First-principles data

r²SCAN predicts that the Ba-Rh-Sn compound Ba2Rh5Sn4 (space group Fmmm) has a computed band gap of 0.0 eV.